{"formula": "Cu3AuAg8", "sg": "C2/m, No. 12", "xc": "r²SCAN+D3(BJ)+SOC", "remark": "doubtful: the cell and its end members may not have kept one structure", "ΔH_mix relative to AuAg2 (Immm) and CuAg2 (Immm) [meV per atom]": 21.69}